{"formula": "tetragonal CaSiN2", "sg": "I-42d", "case": "(110) surface, 9.2 Å thick layer", "xc": "r²SCAN", "VBM depth below vacuum [eV]": 4.57}
{"formula": "monoclinic GaInP2", "sg": "Cm", "case": "(010) surface, 4.0 Å thick layer", "xc": "r²SCAN", "VBM depth below vacuum [eV]": 5.69}